{"compound": "GeSb2Se3S", "space_group": "R3m, no. 160", "method": "r²SCAN", "electronic contribution to the dielectric constant": 23.57}